Computed values

Calculations on the sodium-boron pair (Na_Mg–B_Mg) in rock-salt MgO (charge +1, spin 1/2, about C1 symmetry, nucleus: Mg with 6 O at 2.05 to 2.15 Å, 2.15 Å from the atom with the most spin) with PBEsol on HSE06 geometries yield a CQ(²⁵Mg) of 2.36 MHz and a Voronoi spin population of the atom of -0.003 electrons.